a-InGaZnO4 (cooling rate 3 K/ps), O atom (bonded to 2 Ga and 1 Zn; 2.58 Å from the defect) at an O vacancy holding one H (charge -1; as H on metal; the missing O was bonded to 2 Ga and 1 Zn; nearest metals Ga at 1.6 Å, Zn at 1.7 Å, Ga at 2.1 Å, Ga at 3.1 Å and Zn at 3.5 Å) by r2SCAN (remark: not checked against measurements; a learned potential made the glass; it may ionize in a larger cell; metals trap two of the electrons, and in HSE06 such forms are almost never as stable as charge +1; without the cell's charged background, about 0.2 eV higher per unit of positive charge; with the core hole its sign may differ) => initial-state O 1s binding-energy shift (relative to its element's mean in the defect-free film) -0.07 eV, initial-state O 1s binding-energy shift (relative to the same atom without the defect) 0.13 eV